Simulation summary

Mg2OS (Pmmn), neutral S interstitial, 32-atom cell, from the pure elements
functional: LDA
remark: doubtful: it includes the strain energy of another functional's geometry
formation energy: 1.86 eV

pyrochlore Sn2La2O7, Re-for-Sn substitution, on 1 of 8 sublattice sites
functional: HSE06
computed widest gap near the Fermi level: 2.224 eV
computed gap between filled and empty levels: 2.224 eV
net spin moment of the cell: 3 μB
lab value: undoped Sn2La2O7 (cubic, Fd-3m): optical gap = 3.93 eV (hydrothermal powder, 13 nm crystallites, from absorption edge, UV-vis diffuse reflectance)

Pd2Ca3 (P4/mbm), neutral interstitial B, supercell of 30 atoms
functional: r2SCAN
largest shift of a host atom: 0.497 Å

K2TcF6 (P-3), Ba substituting for K, 1 in 6
functional: r2SCAN
remark: doubtful: the average over energy may be far from the value at the Fermi level itself, and can even change the other way
density of states within about 0.4 eV of the Fermi level: 0.922 states/eV per atom

Hf2Sb(0 0 1) slab (I4/mmm), 9.4 Å slab
functional: HSE06
computed band gap: 0.00 eV

NaCl-type NdP(0 0 1) slab, 5.8 Å slab
functional: HSE06
largest spin moment on one atom: 2.853 μB

PdSr3 (Cmcm), Ba-for-Sr substitution (14-fold site), on 1 of 18 sublattice sites
functional: r2SCAN
lattice constant a: 4.292 Å
lattice constant b: 14.19 Å
lattice constant c: 10.50 Å
mean distance from the doped site to its 2 nearest neighbours: 3.122 Å
change in volume per atom: 0.990 %

Nb2TaTiN4(1 1 0) slab (P4mm), 4.3 Å slab
functional: PBEsol
density of states within about 0.2 eV of the Fermi level: 0.670 states/eV per atom